Crystal, System, Method, Remark, Thermochemical threshold at 0 K [eV]
gas-phase dissociative electron attachment e⁻ + Sn(NHMe)(NEtMe) → Sn(NHMe)⁻ + NEtMe, -, CCSD(T)//ωB97X-D3(BJ), not checked against measurements, 2.13
gas-phase dissociative electron attachment e⁻ + W(CO)5(NCMe) → W(CO)4(NCMe)⁻ + CO, NCMe: acetonitrile, B2GP-PLYP-D3(BJ)//ωB97X-D3(BJ), not checked against measurements, 0.42
gas-phase dissociative ionization e⁻ + PMe2(tBu) → PMe(tBu)⁺ + CH3 + 2 e⁻, -, PBE0-D3(BJ)//ωB97X-D3(BJ), not checked against measurements, 10.27
the gas-phase dissociative electron attachment e⁻ + VCl3(NHtBu) → VCl3 + NHtBu⁻, -, PBE0-D3(BJ)//ωB97X-D3(BJ), not checked against measurements, 2.26
gas-phase ion-pair formation e⁻ + GeH3(OSiMe3) → GeH2(OSiMe3)⁺ + H⁻ + e⁻, -, CCSD(T)//ωB97X-D3(BJ), not checked against measurements, 9.86
gas-phase dissociative ionization e⁻ + CrCpF → CrCp + F⁺ + 2 e⁻, -, r2SCAN-D4//ωB97X-D3(BJ), not checked against measurements, 23.25
gas-phase dissociative electron attachment e⁻ + GaMe2(hmds) → GaMe(hmds)⁻ + CH3, hmds: bis(trimethylsilyl)amido, B2GP-PLYP-D3(BJ)//ωB97X-D3(BJ), not checked against measurements, 1.65
gas-phase ion-pair formation e⁻ + GeH3(NMe2) → GeH3⁻ + NMe2⁺ (rearranged) + e⁻, -, B2GP-PLYP-D3(BJ)//ωB97X-D3(BJ), not checked against measurements, 7.27
the gas-phase dissociative ionization e⁻ + MoCl2(NCMe)2 → MoCl(NCMe)2 + Cl⁺ + 2 e⁻, NCMe: acetonitrile, B2GP-PLYP-D3(BJ)//ωB97X-D3(BJ), not checked against measurements, 15.71
gas-phase dissociative ionization e⁻ + Mn(EtCp)(OH) → Mn(OH)⁺ + EtCp + 2 e⁻, -, PBE0-D3(BJ)//ωB97X-D3(BJ), not checked against measurements, 10.58
gas-phase dissociative ionization e⁻ + VEt3(OH) → VEt2(OH)⁺ (rearranged) + C2H5 + 2 e⁻, -, PBE0-D3(BJ)//ωB97X-D3(BJ), not checked against measurements, 8.39
the gas-phase dissociative electron attachment e⁻ + BMe2(SiMe3) → BMe(SiMe3)⁻ + CH3, -, ωB97M-V//ωB97X-D3(BJ), not checked against measurements, 3.93